DFT results

Q: What does PBEsol on rescaled r²SCAN geometries (VASP) give for potassium interstitial at a coherent twin boundary (CTB) lying on (111) in Ge (#227) (charge state +1, relative to its most stable bulk site) (remark: not checked against measurements)?
A: The site energy (0.0 Å from the fault's middle, beside 6 Ge) is -1.161 eV.

Task: estimate the HSE06 on r²SCAN geometries (VASP) result for substitutional S on the C site at the (5,3) triple Shockley stacking fault on the (0001) plane in SiC (#186) (4H, Zhdanov symbol read toward the Si-face, q = 0, referenced to its hexagonal site in bulk) (remark: not checked against measurements; the charge may not stay on the guest; a lower structure may be missing).
Answer: site energy (0.9 Å from the fault's middle towards the cation face, in cubic stacking) -0.349 eV, site energy (1.6 Å from the fault's middle towards the anion face, in cubic stacking) -0.691 eV and site energy (4.1 Å from the fault's middle towards the anion face, in cubic stacking) -0.789 eV